Computed values

We ran rVV10 on a free-standing 2D crystal of monoclinic Hf₂PtSe₄Te₂ [Cm] (2 layers thick) and found that its cleavage energy is 0.4 J/m². We ran r²SCAN+D3(BJ)-ATM on the (100) surface of K2RuCl4Br2 [I4/mmm] (10.4 Å film) and found that its maximum site-projected spin moment is 1.460 μB.